DFT results

r2SCAN molecular dynamics predicts that the recoil ejection of Al(NH2) from the surface of AlN(10-10), with one NH2 on each top Al and one H on each top N (kick along the outward normal to the group Al(NH2) as a whole, which has 3 Al-N bonds to the surface and whose Al lies 2.49 Å below the highest atom, 0.93 nm² cell at 0 K, one trajectory after a recoil of 17.25 eV) has an outward z-displacement of Al(NH2) at time 6.17 fs of 0.530 Å, an outward z-displacement of Al(NH2) at time 12.6 fs of 1.04 Å, an outward z-displacement of Al(NH2) at time 19.36 fs of 1.52 Å, an outward z-displacement of Al(NH2) at time 28.2 fs of 2.05 Å, an outward z-displacement of Al(NH2) at time 37.2 fs of 2.51 Å and an outward z-displacement of Al(NH2) at time 49.2 fs of 3.04 Å.